Computed values

Compound, Space group, Theory, Result
La4AlSnO, "Cmcm, no. 63", DFT-r2SCAN, nearest neighbours (La–O) 2.46 Å; nearest neighbours (La–Al) 3.16 Å; nearest neighbours (La–Sn) 3.33 Å
RuIrZnGa, F-43m, DFT-r2SCAN, nearest neighbours (Ir–Zn) 2.60 Å; nearest neighbours (Ru–Ga) 2.60 Å
SrPuH2Cl8, "C2/m, no. 12", r2SCAN+rVV10, nearest neighbours (H–Cl) 1.34 Å; nearest neighbours (Pu–Cl) 2.57 Å; nearest neighbours (Sr–Cl) 2.86 Å
(O2)BiF6, "P-1, no. 2", r2SCAN+rVV10, nearest neighbours (O–O) 1.14 Å; nearest neighbours (Bi–F) 1.98 Å
Cu4ZnSi, "Cmcm, no. 63", DFT-r2SCAN, nearest neighbours (Cu–Cu) 2.45 Å; nearest neighbours (Cu–Si) 2.47 Å; nearest neighbours (Cu–Zn) 2.49 Å
InSn, "Cmmm, no. 65", DFT-r2SCAN, nearest neighbours (In–Sn) 3.17 Å
Cu6AlSi, "P4/mmm, no. 123", DFT-r2SCAN, nearest neighbours (Cu–Cu) 2.53 Å; nearest neighbours (Cu–Si) 2.53 Å; nearest neighbours (Cu–Al) 2.56 Å
ordered CaMg0.25Zn0.75, "R-3m, no. 166", DFT-r2SCAN, nearest neighbours (Ca–Zn) 3.08 Å; nearest neighbours (Ca–Mg) 3.28 Å
ScZrCoNi, F-43m, DFT-r2SCAN, nearest neighbours (Sc–Co) 2.76 Å; nearest neighbours (Sc–Ni) 2.76 Å; nearest neighbours (Zr–Co) 2.76 Å
Mg6Zn2Sn, "Immm, no. 71", DFT-r2SCAN, nearest neighbours (Zn–Zn) 2.45 Å; nearest neighbours (Mg–Zn) 2.70 Å; nearest neighbours (Zn–Sn) 3.00 Å; nearest neighbours (Mg–Sn) 3.01 Å
Zr2TaFe8Al, "R3m, no. 160", DFT-r2SCAN, nearest neighbours (Fe–Fe) 2.43 Å; nearest neighbours (Zr–Fe) 2.84 Å; nearest neighbours (Fe–Al) 2.85 Å; nearest neighbours (Ta–Fe) 2.87 Å
BiCuCr2O8, "I-4m2, no. 119", r2SCAN+U, nearest neighbours (Cr–O) 1.64 Å; nearest neighbours (Cu–O) 2.29 Å; nearest neighbours (Bi–O) 2.31 Å